Calculated properties

At the DFT (r2SCAN) level, HfAu4 (I4/m, #87) shows a volume-normalised absorption cross-section of a small spherical particle in water over 400–700 nm of 13 μm²/μm³ and a volume-normalised absorption cross-section of a small spherical particle in water over 700–1350 nm of 3.2 μm²/μm³.
According to DFT (r2SCAN), TiPd2Pt (P4/mmm, #123) has a volume-normalised absorption cross-section of a small spherical particle in water over 400–700 nm of 7.4 μm²/μm³ and a volume-normalised absorption cross-section of a small spherical particle in water over 700–1350 nm of 1.7 μm²/μm³.
According to DFT (r2SCAN), Ag5Au6Ga (Cmmm) has a volume-normalised absorption cross-section of a small spherical particle in water over 400–700 nm of 30 μm²/μm³ and a volume-normalised absorption cross-section of a small spherical particle in water over 700–1350 nm of 1.3 μm²/μm³.
According to r2SCAN+rVV10, La6P3Se2S (C2/m, #12) has a volume-normalised absorption cross-section of a small spherical particle in water over 400–700 nm of 8.3 μm²/μm³ and a volume-normalised absorption cross-section of a small spherical particle in water over 700–1350 nm of 25 μm²/μm³.
According to DFT (r2SCAN), LaMgGa3 (Cmcm, #63) has a volume-normalised absorption cross-section of a small spherical particle in water over 400–700 nm of 13 μm²/μm³ and a volume-normalised absorption cross-section of a small spherical particle in water over 700–1350 nm of 5.7 μm²/μm³.
At the DFT (r2SCAN) level, ZrTi2 (Cmcm, #63) shows a volume-normalised absorption cross-section of a small spherical particle in water over 400–700 nm of 12 μm²/μm³ and a volume-normalised absorption cross-section of a small spherical particle in water over 700–1350 nm of 4.0 μm²/μm³.
At the DFT (r2SCAN) level, LaAu2GaGe (P4/nmm) shows a volume-normalised absorption cross-section of a small spherical particle in water over 400–700 nm of 17 μm²/μm³ and a volume-normalised absorption cross-section of a small spherical particle in water over 700–1350 nm of 7.3 μm²/μm³.
According to DFT (r2SCAN), Mg6Ni2Rh (Immm, #71) has a volume-normalised absorption cross-section of a small spherical particle in water over 400–700 nm of 18 μm²/μm³ and a volume-normalised absorption cross-section of a small spherical particle in water over 700–1350 nm of 4.9 μm²/μm³.
According to DFT (r2SCAN), LaScZrIr2 (I-4m2) has a volume-normalised absorption cross-section of a small spherical particle in water over 400–700 nm of 14 μm²/μm³ and a volume-normalised absorption cross-section of a small spherical particle in water over 700–1350 nm of 5.8 μm²/μm³.
According to DFT (r2SCAN), La2Ag15In2 (R-3m, #166) has a volume-normalised absorption cross-section of a small spherical particle in water over 400–700 nm of 29 μm²/μm³ and a volume-normalised absorption cross-section of a small spherical particle in water over 700–1350 nm of 3.3 μm²/μm³.
According to DFT (r2SCAN), Ca2Al (I4/mmm, #139) has a volume-normalised absorption cross-section of a small spherical particle in water over 400–700 nm of 39 μm²/μm³ and a volume-normalised absorption cross-section of a small spherical particle in water over 700–1350 nm of 6.0 μm²/μm³.
At the DFT (r2SCAN) level, WPd5Au4 (P4/mmm) shows a volume-normalised absorption cross-section of a small spherical particle in water over 400–700 nm of 17 μm²/μm³ and a volume-normalised absorption cross-section of a small spherical particle in water over 700–1350 nm of 3.9 μm²/μm³.